Calculated properties

Calculations on an O atom (bonded to 2 In, 1 Ga and 2 Zn; to 1 In, 1 Ga and 2 Zn without the defect; 3.29 Å from the defect) at interstitial H (charge -1; as H on metal; nearest metals In at 1.7 Å, Ga at 1.9 Å, Zn at 2.9 Å, Ga at 3.0 Å and Ga at 3.2 Å) in amorphous InGaZnO_x (In/Ga/Zn molar ratio 3/1/2) with DFT-r2SCAN (remark: such values missed their lab check; a learned potential made the glass; usually not the lowest form at this charge; the sign means little, as η is near 1) yield an electric quadrupole coupling constant C_Q of the O-17 nucleus of -1.68 MHz and an electric field gradient asymmetry parameter of 0.99.